Compound	System	Functional	Remark	Wave number (harmonic) [cm⁻¹]
hydroxylated α-cristobalite SiO2(101) (single silanols, 4.9 OH/nm²)	band of the rock of CH3 bonded to N (mixed with the antisymmetric N-C stretch of CH3 bonded to N; the 4th highest in wavenumber of 4 such; one mode per cell) at the reacting site after the step O-SiMe3* + SiH(NMe2)3 → O-SiH(NMe2)2* + SiMe3(NMe2) (earlier: SiMe3(NMe2) binds at O-H and loses NMe2 as HNMe2), 1.6 nm² surface cell	PBEsol	such values missed their lab check in r2SCAN+rVV10; the product may have lower forms	1033